Computed values

an antiparallel bilayer of SnS2 sliding from AbC AcB to AbC BaC stacking, at +2% biaxial strain, sites lettered from the bottom, anions in capitals; rev-vdW-DF2 (remark: not checked against measurements); ideal interlayer shear strength 430 MPa
0°-aligned BN bilayer undergoing interlayer slip from Ab-Bc to Ab-Ca stacking, 4 GPa pressure applied perpendicular to the layers, first letter is the lowest site, anion sites in capitals; rev-vdW-DF2 (remark: not checked against measurements); ideal interlayer shear strength 565 MPa
an antiparallel bilayer of boron phosphide on WS2 sliding from AbA Ba to AbA Cb stacking, sites lettered from the bottom, anions in capitals, strained to a common lattice; optB86b-vdW (remark: not checked against measurements); peak interlayer shear stress (out of AbA Cb stacking) 585 MPa
bilayer of GaSe-type GaInSe2 (Se-Ga-In-Se from the bottom) on SnSe2 sliding from AbC AbbA to AbC BccB stacking, atomic planes listed from the bottom, A/B/C for anions, layers strained to share one in-plane unit cell; LDA (remark: not checked against measurements); peak interlayer shear stress (out of AbC AbbA stacking) 485 MPa
2L MoS₂ (R-type, AbA BcB → AbA CaC sliding), 4 GPa pressure applied perpendicular to the layers, first letter is the lowest site, anion sites in capitals; rev-vdW-DF2 (remark: not checked against measurements); ideal interlayer shear strength 1253 MPa
a parallel bilayer of GaSe-type InS on SnSe2 sliding from AbC AbbA to AbC BccB stacking, sites lettered from the bottom, anions in capitals, strained to a common lattice; LDA (remark: not checked against measurements); peak interlayer shear stress (out of AbC AbbA stacking) 431 MPa